Computed values

* Fe (space group R-3m), (0001) surface, 13.5 Å film: PBEsol average nearest-neighbor distance 2.351 Å, vertical distance between the film's topmost and bottommost nuclei 11.46 Å, smallest interatomic separation 2.328 Å
* (0 1 0)-oriented Rb<sub>2</sub>AgTaS<sub>4</sub> surface (space group Fddd, orthorhombic), 6.8 Å thick: HSE06 average nearest-neighbor distance 2.549 Å, vertical distance between the film's topmost and bottommost nuclei 5.273 Å, smallest interatomic separation 2.266 Å